DFT results

AlInCu2S2Se2 [P1], Ti(In), on 1 of 4 sublattice sites by PBEsol → ΔE_sub -0.76 eV
Sc4PS4 [I4/m] by TASK → density of states within about 0.4 eV of the Fermi energy 0.300 states/eV per atom
ordered InP0.8Sb0.2 [Cm], V(In)× (site 5 of 5), 30-atom supercell, referenced to the pure elements by MACE-MPA-0 (machine-learned potential) → defect formation enthalpy ΔH_f 2.55 eV
titanium dioxide (TiO2) [P3_121], Cl(O), on 1 of 18 sublattice sites by PBEsol → M_tot per cell 0.926 μ_B, highest spin moment of any atom 0.181 μ_B
Ru2Ba3LiO9 [P-3m1], V(Ba)× (site 1 of 2), 30 atoms/cell by r²SCAN+rVV10 → density of states within about 0.4 eV of the Fermi energy 0.569 states/eV per atom
NbCo3 [Pmmn], (100) surface, 8.2 Å film by PBEsol → net magnetization 0.61 Bohr magnetons per atom
W4C3 [R-3m] by HSE06 → density of states within about 0.4 eV of the Fermi energy 0.388 states/eV per atom
Zn4PtHf5 (101) [P4/mmm], 6.5-Å-thick slab by r2SCAN → mean NN distance 2.749 Å, film thickness (nucleus to nucleus) 6.362 Å, closest atom–atom distance 2.627 Å
TaHfVO6 [P4_2nm] by PBEsol (remark: without LO-TO splitting) → highest optical phonon frequency at Γ 790 1/cm
TiZrBa2N4 [P4mm] by PBEsol → unit-cell edge length a 4.032 Å, lattice constant c 8.205 Å
Cu3AuBa2As4 [P-4m2], V(As)× (site 2 of 3), 40-atom supercell, referenced to the pure elements by PBEsol → defect formation enthalpy ΔH_f 1.07 eV
Cu2Mg2Ca [C2/m] by PBEsol (remark: without LO-TO splitting) → highest optical phonon frequency at Γ 253 1/cm
Ag5Zr [P4/mmm] by HISS → density of states within about 0.4 eV of the Fermi energy 0.436 states/eV per atom
VCsN2 [Fd-3m], Zr(V), on 1 of 8 sublattice sites by DSH → calculated largest eigenvalue gap in the neighborhood of the Fermi level 0.668 eV, highest spin moment of any atom 0.141 μ_B
ScSeS (110) [P-1], 11.5-Å-thick slab by LDA → calculated band gap 1.22 eV
Sn2MgO3 [Pmm2], nanosheet, 2-layer slab by HISS+SOC → calculated band gap 2.17 eV